First-principles data

crystal; system; theory; remark; shortest Mg–N interatomic distance involving the solute [Å]; shortest Mg–Si interatomic distance involving the solute [Å]; shortest Mg–Rh interatomic distance involving the solute [Å]; Bader charge of solute Mg [e]; Hirshfeld magnetic moment of the Mg solute [Bohr magnetons]; Voronoi polyhedral volume of the Mg solute atom [Å^3]
interfacial Mg in the Rh(111)/Si₃N₄(0001) coincidence interface (beta polymorph of Si₃N₄); most stable site, one solute atom per 1.56 nm², matched at 25:3 surface cells, rotated by 30°, Si3N4 strained by 2% and 2%; r2SCAN meta-GGA; an idealized interface, with no sites tried inside the Si3N4; 2.17; 2.76; 2.77; 1.72; 0.00; 14.0